First-principles data

tetragonal Pu4O4I3Cl in I4mm was studied in PBEsol, where its enthalpy of formation equals -2.6 eV/atom.
Be3Mn4Si3O12S in P-43n was studied in HSE06 (remark: not the ground state), where its enthalpy of formation equals -2.6 eV/atom.
Within r2SCAN, monoclinic Mg3ZnAg2F10 in Cm is found to have an enthalpy of formation of -2.9 eV/atom.
Within r2SCAN, rhombohedral Pb2Sn2S3Se in R-3m is found to have an enthalpy of formation of -0.5 eV/atom.
Within PBEsol, tetragonal Hf2Zr3NbN6 in P4mm is found to have an enthalpy of formation of -1.8 eV/atom.
Within HSE06, orthorhombic La2RhSn4 in Amm2 (remark: doubtful: it includes the strain energy of another functional's geometry) is found to have an enthalpy of formation of -0.8 eV/atom.
Within PET-OMat-S (machine-learned potential), Ba4Ca8Al3Pb in Cm is found to have an enthalpy of formation of -0.2 eV/atom.
Within BLYP, tetragonal SrCa2Ga2 in P4/mbm (remark: doubtful: it includes the strain energy of another functional's geometry) is found to have an enthalpy of formation of -0.4 eV/atom.
Within r2SCAN, tetragonal CaPt2GaSi in P4/nmm is found to have an enthalpy of formation of -1.0 eV/atom.
Within rVV10, a sheet of HfZr2Se2Te4 in Cm (1 layer) is found to have an enthalpy of formation of -0.9 eV/atom.
orthorhombic Zr4V8W4C7N in Fmm2 was studied in MACE-MPA-0 (machine-learned potential), where its enthalpy of formation equals -0.4 eV/atom.
orthorhombic Ta5Re6Si in Cmmm was studied in N12, where its enthalpy of formation equals -0.4 eV/atom.
Within WC, trigonal Sr2RhGa6 in P-3m1 (remark: doubtful: it includes the strain energy of another functional's geometry) is found to have an enthalpy of formation of -0.5 eV/atom.
Within HSE06, tetragonal Mg2Cd3Se2Te3 in I-4m2 is found to have an enthalpy of formation of -0.8 eV/atom.
trigonal ZnIr2Sn2 in P-3m1 was studied in SOGGA (remark: doubtful: it includes the strain energy of another functional's geometry), where its enthalpy of formation equals -0.2 eV/atom.
Within r2SCAN, tetragonal WCo2Al in P4/mmm is found to have an enthalpy of formation of -0.2 eV/atom.